We ran MACE-MPA-0+D3(BJ) (machine-learned potential) on SnTiBa2O6 in P4/mmm, no. 123 (+1.5% (001) biaxial strain) and found that its cell volume per atom is 13.8 Å³ per atom.